First-principles data

According to rev-vdW-DF2, Co(iPr-amd) adsorbed on Si-terminated CoSi2(111) (iPr-amd: N,N'-diisopropylacetamidinate) has a q_Bader(ads) of -0.72 e, an adsorption-induced work function change at a coverage of one adsorbate per 1.49 nm² of -1.13 eV and a highest harmonic vibrational frequency of the adsorbate of 3146 cm^-1.
According to rev-vdW-DF2, OSiO adsorbed on Al-terminated γ-TiAl(110) has a q_Bader(ads) of -2.55 e, an adsorption-induced work function change at a coverage of one adsorbate per 1.37 nm² of -0.02 eV and a highest harmonic vibrational frequency of the adsorbate of 589 cm^-1.